Calculations on C on Al's site next to a vacancy of Al in α-Al2O3 in R-3c (charge -3, C3 symmetry) with r2SCAN meta-GGA yield a mean separation of the defect's carbon atom from 3 neighbouring oxygen atoms of 1.387 Å and a total spin magnetic moment of 1 Bohr magnetons. Calculations on carbon on the silicon site neighboring germanium on the silicon site in alpha-quartz silicon dioxide (C1-symmetric defect with net charge +1) with HSE06 at r2SCAN's lattice yield a mean separation of the defect's carbon atom from 3 neighbouring oxygen atoms of 1.275 Å.